First-principles data

## one lithium atom on free-standing monolayer 1H-MoSe₂ with a vacancy of one molybdenum and all its six selenium neighbours, TS for passing through the sheet
r²SCAN+rVV10 results
remark: the top is a crossing of two electronic states
minimum Li–Se distance: 3.24 Å